DFT results

compound & system & theory & remark & quadrupole coupling C_Q of ⁷¹Ga [MHz] & field-gradient asymmetry η \\
\hline
low-density amorphous InGaZnO4 (5.24 g/cm³) & Ga atom (bonded to 4 O; 3.69 Å from the defect) at an O vacancy (charge +2; the missing O was bonded to 2 Ga and 2 Zn; nearest metals Zn at 1.8 Å, Zn at 2.5 Å, Ga at 2.5 Å, Ga at 2.6 Å and Zn at 3.5 Å) & r2SCAN & such values missed their lab check; a learned potential made the glass; includes a lasting rearrangement of the glass; the sign means little, as η is near 1 & 14.9 & 0.98 \\